r²SCAN run on an extra Ir atom in amorphous AlN, charge +1, mean over cells (remark: a learned potential made the glass) finished: atoms-in-molecules charge of Ir in the pre-migration state = -0.39 e, total magnetization at the starting point of the migration path = 0.7 μ_B, first-neighbor distance of Ir at the starting point of the migration path = 2.00 Å, initial-state strain energy of the glass matrix for migration = 2.79 eV
rev-vdW-DF2 run on SiH2Cl2 adsorbed on Si-terminated tetragonal WSi2(112) precovered with 12.9 O per nm², 1.24 nm² cell (remark: this method missed its lab check on clean surfaces; the surface itself rearranges; may include a further rebuilding of the surface) finished: adsorption energy, with more negative values meaning stronger binding = -0.51 eV, shift in adsorption energy vs. the clean surface (positive if weaker) = -0.12 eV
r²SCAN with semicore states run on Ga₂O₃ in the amorphous phase, Ga atom (bonded to 5 O at 1.81 to 2.14 Å), defect-free, quenched sample 8 (remark: such values missed their lab check; a learned potential made the glass) finished: ⁷¹Ga quadrupole coupling constant (C_Q) = 22.9 MHz
HSE06 ΔSCF on r²SCAN+rVV10 geometries run on bare GaAs(110), surface Ga atom (bonded to 3 As, and to O of the adsorbate; 0.4 Å below the adsorbate-free surface's top heavy atom) beside intact adsorbed RuO4, coverage 0.74 per nm² (remark: its lab check passed, but had no case like this; partly dissociated, with a bond stretched by over 18%; a bond of the surface opens) finished: ΔEB(Ga 2p3/2) relative to the substrate line = -0.41 eV
HSE06 on r²SCAN geometries run on cubic Ge (germanium) in Fd3̄m, No. 227, substitutional Fe on the Ge site at the 30° Shockley partial dislocation, Burgers vector 1/6⟨112⟩, line along ⟨110⟩, glide plane (111), core structure: glide set, with its core atoms paired along the line, one defect per 16.1 Å of line (remark: not checked against measurements; an electronic state is unsure) finished: equilibrium charge state q at the dislocation core for EF = E_VBM + Eg/2 = -1 e, lowest-formation-energy charge state in the bulk crystal, EF at midgap = -1 e, charge transition level ε(0/-1) in the bulk, relative to the VBM = 0.05 eV, charge transition level ε(-1/-2) in the bulk, relative to the VBM = 0.50 eV
r²SCAN on r²SCAN+rVV10 geometries run on substrate-free HfO₂ film 6 cation layers thick, cut parallel to the (001) plane of the antipolar Pbca crystal, indexed on a 10.0 × 5.2 × 5.0 Å cell, bare, doped with 1 Al for Hf and 1 interstitial H per 52 Å² cell, dopants in the middle layers (remark: not checked against measurements) finished: solution energy (corundum and H₂O consumed, monoclinic HfO₂ formed) = 1.072 eV per Al, absolute change on doping in the vacuum-level difference between the two faces = 0.88 eV
ωB97M-V//ωB97X-D3(BJ) run on gaseous PtMe3(NH2), name: amidotrimethylplatinum finished: N 2p weight in the hole orbital created by vertical ionization = 81 %, C 2p weight in the hole orbital created by vertical ionization = 12 %, rms radius of the hole orbital for vertical ionization = 1.7 Å
RPBE on r²SCAN+rVV10 geometries run on one Hf atom on a free-standing octahedral (1T) HfSe₂ monolayer missing one Se atom from the upper face and a nearest Se atom from the lower face (remark: not checked against measurements; the empty opening is metastable) finished: Eb for penetration through the sheet, from the landing site = 1.33 eV
r²SCAN+rVV10 run on freestanding (110)-oriented rutile GeO₂ (P42/mnm) film 4 cation layers thick, 2×1 cell, with 1 × (O replaced by 2 F) on each face per 36 Å² cell (remark: not checked against measurements; the k-mesh can miss a band edge) finished: mean electron affinity χ of the two faces, referenced to the bulk conduction band minimum = 6.66 eV
r²SCAN run on cubic indium phosphide in F4̄3m, No. 216, Si–vacancy defect pair (Si_In–v_In), charge -2 (remark: such values missed their lab check, which had only other elements; one k-point can split like atoms by about 0.3 eV) finished: initial-state P 2p core-level shift ΔEB with respect to the perfect crystal for the atom at 1.1 Å from the defect centre = -0.66 eV, initial-state P 2p core-level binding-energy shift relative to the perfect crystal, averaged over 2 atoms 3.0 Å from the defect center = -0.99 eV, initial-state P 2p core-level binding-energy shift relative to the perfect crystal, averaged over 2 atoms 3.1 Å from the defect center = -0.06 eV, initial-state In 3d core-level binding-energy shift relative to the perfect crystal, averaged over 2 atoms 3.4 Å from the defect center = -0.38 eV, initial-state In 3d core-level binding-energy shift relative to the perfect crystal, averaged over 2 atoms 3.5 Å from the defect center = -0.46 eV, initial-state P 2p core-level shift ΔEB with respect to the perfect crystal for the atom at 4.1 Å from the defect centre = -1.04 eV
RPBE//r²SCAN+rVV10 run on SiO₂(101) (α-cristobalite, 4.9 single silanols/nm²), reaction O-H* + In(acac)3 → O-In(acac)2* + Hacac (first ligand exchange), 1.63 nm² cell (remark: r2SCAN+rVV10 missed its lab check on barriers; a higher saddle may lie on the way) finished: forward barrier from the adsorbed state = 1.34 eV, ΔE‡ relative to separated reactants = 1.35 eV, activation barrier for the reverse reaction, starting from the adsorbed products = 0.45 eV, overall energy barrier including desorption (largest rise from any state to a subsequent one) = 1.35 eV
r²SCAN+rVV10 run on bare a-HfO₂ slab, etch step SOCl2(g) → Cl (on 1 Hf) + SOCl (on 1 Hf and 1 O), with the surface's O-Hf formed, and Hf-O parted (SOCl2 breaking its S-Cl bond), 1.19 nm² cell (remark: one patch of a glass that a learned potential made) finished: interatomic Cl-S distance in the activated complex (bond cleaved by the reaction) = 2.35 Å, ν_imag of the transition state (lower bound) = 72 1/cm
LAK on r²SCAN geometries run on Pb-doped Si₃Ge (P-4m2, 6.25% of Ge sites substituted, 7.5×10²⁰ cm⁻³), ordered alloy, periodic array of neutral dopants, at the undoped r2SCAN lattice, no spin-orbit coupling (remark: not checked against measurements) finished: number of free carriers per dopant atom in the host bands = 0.00
rev-vdW-DF2 run on clean TiN(100), ordered monolayer of the carboxylic acid C12H22O2 (R-COOH → RCOO* + ½ H2, R = undec-10-enyl), 4.48 molecules per nm², 2 per cell (remark: not checked against measurements) finished: energy of reaction per attached molecule starting from the unfunctionalised substrate and the gas (negative if downhill) = -3.13 eV, areal reaction energy ΔE/A (uncoated surface and gas as reference, ΔE < 0 favorable) = -14.0 eV/nm², WF of the uncoated surface = 3.19 eV
r²SCAN run on hexagonal La2O3 in P-3m1, Ti on La's site, net spin 0 μB at charge +1 and 1 μB at charge 0 (remark: such values missed their lab check) finished: Franck–Condon relaxation energy in charge state +1 after a vertical transition from charge state 0 = 1.28 eV, HR factor, q = +1, starting at the q = 0 geometry = 30, effective phonon energy at charge +1, +1/0 configuration coordinate = 39 meV, effective phonon energy at charge 0, +1/0 configuration coordinate = 33 meV
r²SCAN run on amorphous In-Ga oxide (In:Ga = 1:5), O atom (bonded to 3 Ga; 2.93 Å from the defect) at an O vacancy (charge +2; the missing O was bonded to 3 Ga; nearest metals Ga at 2.2 Å, Ga at 2.3 Å, Ga at 2.3 Å, Ga at 3.4 Å and In at 3.4 Å) (remark: such values missed their lab check; a learned potential made the glass) finished: ¹⁷O NMR quadrupolar coupling parameter C_Q = 3.60 MHz, quadrupole asymmetry parameter η = 0.51
DD-PBE0 on HSE06 geometries run on 2H-aluminum nitride, Mg–O defect pair (Mg_Al–O_N), charge +1, spin 1/2, about Cs symmetry, nucleus: Mg with 3 N at 1.98 to 2.21 Å and 1 O at 2.02 Å, part of the defect, 2.21 Å from the atom with the most spin finished: spin density integrated over the atom's Voronoi cell = 0.025 electrons
RPBE//r²SCAN+rVV10 run on Cl/Si₀.₅Ge₀.₅(100)-p(2×2) (buckled dimers) at 9.8 Cl nm⁻², from the clean surface, reaction HCl(g) → Cl(surface) + 1/2 H2(g), 1.23 nm² cell (remark: r2SCAN+rVV10 missed its lab check on metals; a rebuilt layer, which a real surface needn't reach; one random arrangement of the alloy) finished: integral reaction energy at this coverage, averaged from zero coverage = -0.82 eV
r²SCAN run on hexagonal MoP (molybdenum phosphide) in P6̄m2, No. 187, freestanding 1.13-nm-thick (112̄0)-oriented thin film, 7 atomic layers, with 5.6 O atoms/nm² adsorbed in an ordered layer on the top face (remark: magnetic here, unlike the bulk, perhaps spuriously; functionals differ widely on its moments) finished: largest local magnetic moment on any atom = 1.30 μ_B, algebraically smallest magnetic moment on any atom (largest moment defined as positive) = -0.03 μ_B, net magnetic moment per 15-atom cell (sum of atomic moments) = 1.36 μ_B
HISS run on C in Fd-3m, Pt on C's site, net spin 0 μB at charge 0 and 1 μB at charge -1, in a metastable form at charge -1 (remark: the spin is unsure; such values missed their lab check) finished: vertical optical emission energy, conduction band to defect, charge 0 before capture = 1.49 eV, vertical optical ionization energy, electron to the conduction band, initial charge state -1 = 1.82 eV, vertical emission energy for radiative capture of a hole by the defect in charge state -1 = 4.20 eV, vertical photoionization energy for hole emission from charge state 0 = 4.52 eV
HSE06 ΔSCF on r²SCAN+rVV10 geometries run on hydroxylated monoclinic ZrO₂ (001) facet with 7.5 μ-OH groups per nm², C atom (in C9H21O3Ti; bonded to H, O and 2 C; one of 3 alike) of the adsorbed product of the step O-H* + Ti(OiPr)4 → O-Ti(OiPr)3* + iPrOH, coverage 0.93 per nm² (remark: its lab check passed, but had no case like this; the product may have lower forms) finished: C 1s BE (vs. E_vac of the adsorbate-free surface, one-point calibration to experiment) = 291.42 eV
PBEsol on HSE06 geometries run on ordered Hf₀.₅Zr₀.₅O₂ in Pc, No. 7, La–Ti defect pair (La_Hf–Ti_Hf), polar orthorhombic phase, Hf and Zr in alternate (001) planes, charge 0, spin 1/2, about C1 symmetry, nucleus: Ti with 7 O at 1.86 to 2.40 Å, part of the defect, 2.16 Å from the atom with the most spin (remark: transition-metal guests' couplings missed their lab check; a lower, rearranged state exists; much of the isotropic part may be the PAW potential's error; the orbital term is left out, and may be large) finished: A_iso(⁴⁷Ti) = 2.90 MHz
DD-PBE0 on r²SCAN geometries run on single interstitial La atom in a-Zn₂SiO₄, charge +3, Fermi level at mid-gap, mean over cells' lowest sites (remark: not checked against measurements; a learned potential made the glass) finished: solution energy with a gas-phase La atom as reference = -11.73 eV
harmonic transition-state theory on RPBE//rev-vdW-DF2 run on H₂(a) → 2 H(a) over Mo(321) predosed with I to 6.3 atoms/nm², 1.11 nm² cell (remark: an adsorbed state may be short-lived; getting through the layer probably has a higher barrier; the saddle is mainly another motion than the bond's breaking) finished: log10 kf(200 °C) in s⁻¹ = 6.9, log10 kf(300 °C) in s⁻¹ = 7.3, log10 kf(400 °C) in s⁻¹ = 7.5